* TaNbC2 [P-1]: r2SCAN+SOC average DOS within approximately ±0.4 eV of the Fermi level 0.330 states/eV per atom
* Nb6 Sn6 Sr1 [#191]: DFT (LDA) average DOS within approximately ±0.4 eV of the Fermi level 0.580 states/eV per atom
* Cu2 La4 O1 [#139], neutral vacancy on the La sublattice (V_La) (next to 1 Cu and 1 O), periodic cell with 35 atoms: BEEF-vdW average DOS within approximately ±0.4 eV of the Fermi level 0.935 states/eV per atom
* Cu2 Ga1 Y4 Zn1 [#166], neutral Ga-on-Y antisite (Ga_Y) (next to 4 Cu, 1 Ga and 3 Zn), periodic cell with 32 atoms: DFT (LDA) average DOS within approximately ±0.4 eV of the Fermi level 0.821 states/eV per atom
* Ba2Pt3CuGe4 [C222]: DFT-HSE06 average DOS within approximately ±0.4 eV of the Fermi level 0.395 states/eV per atom
* InGa3N2As2 [Pm], neutral As-on-N antisite (next to 3 Ga and 1 In), 32-atom cell: DFT (LDA) average DOS within approximately ±0.4 eV of the Fermi level 0.089 states/eV per atom
* Sr2Ca3LaTe6 [C2/m]: SG4 average DOS within approximately ±0.4 eV of the Fermi level 0.290 states/eV per atom
* Te4 Ti5 [#87]: DFT-r2SCAN average DOS within approximately ±0.4 eV of the Fermi level 0.849 states/eV per atom
* kotulskite (PdTe) [P63/mmc], Hf substituting for Pd, 1 in 16: DFT-HSE06 average DOS within approximately ±0.4 eV of the Fermi level 0.445 states/eV per atom
* Cu3 Ga1 Hf2 [#69], Ag substitutional on Cu (Ag_Cu) (site 1 of 2), dopant: Ag, 16.7%: r2SCAN+SOC average DOS within approximately ±0.4 eV of the Fermi level 0.640 states/eV per atom
* Ag2 Pd1 Y3 [#164], Pt substitutional on Pd (Pt_Pd), substituted fraction x = 1/6: DFT-PBEsol average DOS within approximately ±0.4 eV of the Fermi level 0.713 states/eV per atom
* Nb6IrNi [Pm-3]: WC average DOS within approximately ±0.4 eV of the Fermi level 0.901 states/eV per atom
* B2 V3 [#127], Ir substitutional on vanadium (Ir_V) (12-fold site), substituted fraction x = 1/18: DFT-HSE06 average DOS within approximately ±0.4 eV of the Fermi level 0.298 states/eV per atom
* La5 O1 Sn3 [#69]: DFT-PBEsol average DOS within approximately ±0.4 eV of the Fermi level 0.838 states/eV per atom
* Cl1 La5 Sn3 [#193], C substitutional on Cl (C_Cl), substituted fraction x = 1/4: DFT-PBEsol average DOS within approximately ±0.4 eV of the Fermi level 0.790 states/eV per atom
* HfMn4Al [F-43m], Zn substituting for Mn, 1 in 16: TM average DOS within approximately ±0.4 eV of the Fermi level 1.286 states/eV per atom, electron spin polarization in an energy window around EF -6.24 %, net magnetic moment of the simulation cell (spin only) 29.94 μB, highest spin moment of any atom 2.620 μB
* Al7 Ni4 Pt3 [#123]: DFT-PBEsol average DOS within approximately ±0.4 eV of the Fermi level 0.413 states/eV per atom
* S2 Se2 Sn1 Zr1 [#2]: rVV10 average DOS within approximately ±0.4 eV of the Fermi level 0.297 states/eV per atom
* Co8 Nb3 Ti1 [#156]: BEEF-vdW average DOS within approximately ±0.4 eV of the Fermi level 1.536 states/eV per atom, electron spin polarization in an energy window around EF -14.61 %, highest spin moment of any atom 1.141 μB
* PdCuIn4 [I422]: DFT-HSE06 average DOS within approximately ±0.4 eV of the Fermi level 0.330 states/eV per atom
* B1 Mo1 [#15], Ru substitutional on Mo (Ru_Mo), substituted fraction x = 1/14: DFT-r2SCAN average DOS within approximately ±0.4 eV of the Fermi level 0.421 states/eV per atom
* Ag1 La10 Pb6 Zn1 [#162]: vdW-DF3-opt1 average DOS within approximately ±0.4 eV of the Fermi level 1.072 states/eV per atom
* Ca1 Fe1 O3 [#62], neutral vacancy on the O sublattice (V_O) (4-fold site), periodic cell with 40 atoms: DFT-HSE06 (remark: doubtful: the cells may differ in a second way, such as a distortion that only some of them made, so their differences needn't come from the stated change) average DOS within approximately ±0.4 eV of the Fermi level 0.060 states/eV per atom
* Hf5 Ir6 Mg1 [#71]: HSEsol average DOS within approximately ±0.4 eV of the Fermi level 0.386 states/eV per atom
* In2 N1 O1 Y6 [#225], neutral vacancy on the Y sublattice (V_Y), periodic cell with 40 atoms: DFT-r2SCAN average DOS within approximately ±0.4 eV of the Fermi level 0.476 states/eV per atom
* CdTiAlGa [Pmm2]: DFT-r2SCAN average DOS within approximately ±0.4 eV of the Fermi level 0.345 states/eV per atom
* Nb1 Ti1 V4 [#216], neutral vanadium-on-Nb antisite, periodic cell with 24 atoms: BEEF-vdW average DOS within approximately ±0.4 eV of the Fermi level 1.720 states/eV per atom
* Zr2CN [P3m1], neutral C vacancy (site 3 of 3), 36-atom cell: DFT-PBEsol average DOS within approximately ±0.4 eV of the Fermi level 0.270 states/eV per atom
* Ti2AlC MAX phase [P63/mmc], Mg substituting for Ti, 1 in 16: DFT-PBEsol average DOS within approximately ±0.4 eV of the Fermi level 0.442 states/eV per atom
* Ni1 Sn5 Y3 [#157], neutral vacancy on the Sn sublattice (V_Sn) (10-fold site), periodic cell with 27 atoms: DFT (LDA) average DOS within approximately ±0.4 eV of the Fermi level 0.601 states/eV per atom
* Co5 Ni4 [#139], Au substitutional on Co (Au_Co) (next to 8 Co and 4 Ni), substituted fraction x = 1/15: DFT-PBEsol average DOS within approximately ±0.4 eV of the Fermi level 1.078 states/eV per atom, electron spin polarization in an energy window around EF -61.32 %, highest spin moment of any atom 1.703 μB
* LaCuO3 [R-3c], Sb substituting for Cu, 1 in 8: DFT-HSE06 average DOS within approximately ±0.4 eV of the Fermi level 0.190 states/eV per atom